{"compound": "the reaction Ru(cyclo[CH2CHCHCHCHCH])* → Ru* + cyclo[CH2CHCHCHCHCH]* on Ru(10-15)", "method": "rev-vdW-DF2", "remark": "this method missed its lab check; DFT didn't follow the whole path", "activation barrier from the adsorbed reactant [eV]": 1.11}
{"compound": "elementary step CH2CCH* + * → CHCCH* + H* on Mo(110)", "method": "rev-vdW-DF2", "remark": "this method missed its lab check", "activation barrier from the adsorbed reactant [eV]": 0.69}